Formula & System & Theory & Remark & ¹⁷O QCC (C_Q) [MHz] & EFG asymmetry parameter η \\
\hline
amorphous InGaZnO$_{4}$ quenched at 270 K/ps & O atom (of a hydroxyl; neighbours Ga at 1.89 Å (which has 4 O), Zn at 2.00 Å (4 O), In at 2.48 Å (6 O); H at 1.017 Å; 1.02 Å from the defect) at interstitial H (charge +1; as a hydroxyl; nearest metals Zn at 2.4 Å, In at 2.6 Å, Ga at 2.6 Å, In at 2.8 Å and In at 2.9 Å) & r2SCAN & such values missed their lab check; a learned potential made the glass & -4.30 & 0.76 \\